Simulation summary

When FeTiSi in P-62m is calculated with DFT (r2SCAN), the bulk modulus is 159 GPa.

When RuInZn2O6 in C2/c is calculated with DFT (r2SCAN), the bulk modulus is 158 GPa.

When 4Hb-TaS2 in P63/mmc is calculated with r2SCAN+rVV10, the bulk modulus is 52 GPa.

We ran r2SCAN+rVV10 on AsSF in P21/m and found that its bulk modulus is 20 GPa.

We ran DFT (r2SCAN) on Ga4MgY in Immm and found that its bulk modulus is 71 GPa.

When Ag7Cu in P4/mmm is calculated with DFT (r2SCAN), the bulk modulus is 108 GPa.

When CoMnAs in Pnma is calculated with DFT (r2SCAN), the bulk modulus is 91 GPa.

When ZnCuNiNb in P4mm is calculated with DFT (r2SCAN), the bulk modulus is 168 GPa.

We ran r2SCAN+rVV10 on ClO2RuF6 in P2/c and found that its bulk modulus is 19 GPa.

We ran DFT (r2SCAN) on Ga5ZnCo4 in P4/mmm and found that its bulk modulus is 148 GPa.

When MgAs2O6 in P-31m is calculated with DFT (r2SCAN), the bulk modulus is 152 GPa.

We ran DFT (r2SCAN) on γ-BaP2O6 and found that its bulk modulus is 59 GPa.